DFT results

1. Ga7AlAs8 (F-43m), interstitial Si atom (Si_{i}), atomically ordered alloy: r2SCAN (remark: the guest may have taken a host atom's site) d_NN(Si–As) at q = +4 2.37 Å
2. luzonite Ga3AlAs4 (P-43m), Si on Ga's site, an ordered alloy: DD-RSH-CAM d_NN(Si–As) at q = +1 2.38 Å, Si displacement from the ideal lattice site, charge state +1 0.01 Å, d_NN(Si–As) at q = 0 2.39 Å, Si displacement from the ideal lattice site, charge state 0 0.03 Å